Computed values

- neutral As atom interacting with a neutral Ru atom in vacuum, lowest electronic state found, relative to the separate atoms: scalar-relativistic MP2 (remark: not checked against measurements; far from CCSD(T), as second order isn't enough) E_int at R = 1.5 Å 10.74 eV, E_int at R = 2 Å -3.916 eV